Calculated properties

TaWGe2 [Pm]; DFT (PBEsol); K_0: 187 GPa
Cl6 Hf1 Li2 [R3̄], -2% [112̄0] uniaxial strain; r2SCAN+D3(BJ) (remark: without LO-TO splitting); highest-frequency Γ mode without LO–TO splitting: 339 cm-1